Calculated properties

Crystal & Symmetry & System & Functional & Remark & Result \\
\hline
WSr3N4 & Pmn21 & CB electrons & HSE06 + spin-orbit coupling & - & peak thermoelectric power factor per relaxation time at 300 K 4.7 ×10¹⁰ W/(m K² s); peak thermoelectric power factor per relaxation time at 600 K 12 ×10¹⁰ W/(m K² s); peak thermoelectric power factor per relaxation time at 900 K 19 ×10¹⁰ W/(m K² s) \\
Al2Cu2Te3Se & C2 & CB electrons & r2SCAN + spin-orbit coupling & - & largest ratio of power factor to scattering time at 300 K with a thermopower of at least 100 μV/K in magnitude 1.6 ×10¹⁰ W/(m K² s); largest ratio of power factor to scattering time at 600 K with a thermopower of at least 100 μV/K in magnitude 33 ×10¹⁰ W/(m K² s) \\
V2ZrSrO8 & C2/m & hole carriers & HSE06 + spin-orbit coupling & - & peak thermoelectric power factor per relaxation time at 300 K 8.9 ×10¹⁰ W/(m K² s); peak thermoelectric power factor per relaxation time at 600 K 24 ×10¹⁰ W/(m K² s); peak thermoelectric power factor per relaxation time at 900 K 31 ×10¹⁰ W/(m K² s) \\
CrB-type SrSi & Cmcm & hole carriers & r2SCAN + spin-orbit coupling & The undoped crystal's own electrons and holes change the coefficient by 10 μV/K or more up to 10²¹ per cm³ at 300 K, up to 10²¹ at 600 K and up to 10²¹ at 900 K, and the second set's often at heavier doping and lower temperature too. Those values, of which some even have their sign reversed, hang on the overlap, and on giving electrons and holes the same relaxation time. r2SCAN can close a real gap & peak thermoelectric power factor per relaxation time at 300 K 0.0072 ×10¹⁰ W/(m K² s); peak thermoelectric power factor per relaxation time at 600 K 0.00054 ×10¹⁰ W/(m K² s) \\